| Formula | Symmetry | Method | Result |
|---|---|---|---|
| Hf3C2N | P-3m1 | r2SCAN, for the best-conducting or the mean polarisation | photon energy at which the imaginary part of the interband dielectric function reaches 1 (highest-conductivity polarization or polarization average) 0.58 eV |
| rhombohedral ordered Ta₀.₅Nb₀.₅S₂ | R3m, no. 160 | r2SCAN, for the best-conducting or the mean polarisation | photon energy at which the imaginary part of the interband dielectric function reaches 1 (highest-conductivity polarization or polarization average) 1.77 eV; energy of the first plasmon for the polarisation of highest conductivity or averaged over polarisations 1.10 eV |